Calculations on an In atom (bonded to 6 O; 1.90 Å from the defect) at an O vacancy (charge +2; the missing O was bonded to 3 In; nearest metals In at 1.9 Å, In at 2.3 Å, In at 2.3 Å, Ga at 3.0 Å and Ga at 3.5 Å) in amorphous InGaZnO4 generated with a cooling rate of 3 K/ps with HSE06 on r2SCAN geometries (remark: such values missed their lab check, which had only other elements; a learned potential made the glass) yield a C_Q (e²qQ/h) of ¹¹⁵In of 167 MHz.